{"compound": "PdCo6", "space_group": "I4/mmm, No. 139", "method": "r²SCAN", "volume per atom [Å^3/atom]": 12}
{"compound": "Ga2SiS", "space_group": "I-42d, No. 122", "method": "PET-OMat-S (machine-learned potential)", "volume per atom [Å^3/atom]": 22}
{"compound": "RhInBr6", "space_group": "C2, No. 5", "method": "rev-vdW-DF2", "volume per atom [Å^3/atom]": 29}
{"compound": "In3Al3S2Te4", "space_group": "Cm", "method": "r2SCAN+D3(BJ)", "volume per atom [Å^3/atom]": 31}